Simulation summary

GGA-PBEsol gives Ni4Pd3Co2 (C2/m) a magnetization M of 0.82 μB/atom.
rVV10 gives the (100) SnIr2U2 surface (P4/mbm) (7.6 Å slab) a magnetization M of 0.74 μB/atom.
HSE06 hybrid DFT predicts that the (010) Fe11Si surface (Cmmm) (11.8 Å slab) has a magnetization M of 2.49 μB/atom.
r2SCAN meta-GGA predicts that the (100) NiCoIr2 surface (I-4m2) (3.6 Å slab) has a magnetization M of 0.85 μB/atom.
r²SCAN+rVV10 predicts that Rb2AgNiF6 (Fm-3m) has a magnetization M of 0.10 μB/atom.
r²SCAN+rVV10 gives the (110) surface of Cs2TlMnCl6 (Fm-3m) (11.2 Å film) a magnetization M of 0.40 μB/atom.
GGA-PBEsol gives a thin (110)-oriented layer of ZnLa8 (roughly 8 Å in thickness, a {100} face of the cubic parent, outermost lanthanum substituted with cerium) a magnetization M of 0.98 μB/atom.
SOGGA predicts that a two-dimensional crystal of HMnCl3 (P-1) (1-layer) (remark: not the ground state) has a magnetization M of 1.00 μB/atom.
r²SCAN+rVV10 predicts that the (111) Ni8N surface (Fm-3m) (12.3 Å slab) has a magnetization M of 0.47 μB/atom.
HISS predicts that the (10-11) surface of corundum-type V2O3 (R-3c) (6.0 Å film) has a magnetization M of 0.80 μB/atom.
HSE06 hybrid DFT gives the (110) Ru2BaO8 surface (C2/m) (9.4 Å slab) a magnetization M of 0.18 μB/atom.
TM predicts that SmTlTe2 (R-3m) has a magnetization M of 1.30 μB/atom.
HSE12s predicts that Y2FeC2 (C2/m) has a magnetization M of 0.41 μB/atom.
r²SCAN+rVV10 gives a two-dimensional crystal of GaCrSe3 (P2_1/m) (2-layer) a magnetization M of 0.60 μB/atom.
r2SCAN meta-GGA predicts that the (110) Zn2MnN3 surface (Cmc2_1) (9.4 Å slab) (remark: not the ground state) has a magnetization M of 0.33 μB/atom.
r2SCAN meta-GGA gives Fe5Co2Rh (I4/mmm) a magnetization M of 2.37 μB/atom.
r2SCAN meta-GGA predicts that the (100) Ga2TiHf2 surface (P4/mbm) (10.4 Å slab) has a magnetization M of 0.47 μB/atom.
GGA-PBEsol gives the (110) AgNiPt2 surface (P4/mmm) (7.7 Å slab) a magnetization M of 0.32 μB/atom.
GGA-PBEsol predicts that the (110) surface of Co2Pt (I4/mmm) (3.7 Å film) has a magnetization M of 1.45 μB/atom.
GGA-PBEsol gives the (11-20) CuCoRhIr surface (P3m1) (5.3 Å slab) a magnetization M of 0.69 μB/atom.
HSE06 hybrid DFT predicts that Ga3Co4Ta (I4/mmm) has a magnetization M of 0.42 μB/atom.
MS-PBEl gives RuRh4Ni (Pm) a magnetization M of 0.18 μB/atom.
GGA-PBEsol gives the (100) surface of VMoRu (P4/nmm) (4.5 Å film) a magnetization M of 0.24 μB/atom.
GGA-PBEsol predicts that the (101) rutile MoO2 surface (P4_2/mnm) (10.4 Å slab) has a magnetization M of 0.60 μB/atom.